Within HSE03+SOC, C1 Ta4 [#141] (fixed V4C cell) is found to have a calculated VBM–CBM gap of 0.00 eV. As2 In7 Sb5 [#160] (-0.75% axial strain in the [11-20] direction) was studied in HSE06, where its calculated VBM–CBM gap equals 0.00 eV. Within PBEsol, C4 Si1 Ti2 W1 [#156] is found to have an E_form of 0.06 eV atom⁻¹. Within BEEF-vdW, ordered Ag2ZnIn0.5Ga0.5 [#65] is found to have a mean atomic volume of 18.5 Å3/atom. Sc4 Zn1 Zr1 [#123] was studied in MACE-MPA-0 (machine-learned potential), where its bulk modulus K equals 53 GPa. Bi1 In6 Sb1 Te4 [#12] was studied in PET-OMAD-S (machine-learned potential), where its VRH shear modulus G equals 17.79 GPa, its Young's modulus E in the Hill approximation equals 47.28 GPa, its maximum zone-centre vibrational frequency of the computational cell equals 120.3 cm⁻¹, its mixing enthalpy with respect to P-3m1 In3SbTe2 and P-3m1 In3BiTe2 equals 0.564 meV per atom, its ν (Hill average) equals 0.329 and its polycrystalline longitudinal sound velocity equals 3.080 km s⁻¹. Within HSE06+D3, C5 N4 [#161] (P = 1 GPa) is found to have a softest optical mode frequency at q = 0 (negative if unstable) of 59.07 cm⁻¹. Fe8Co2SnGe [I4/mmm] was studied in PET-OMat-S (machine-learned potential), where its softest optical mode frequency at q = 0 (negative if unstable) equals 108.2 cm⁻¹.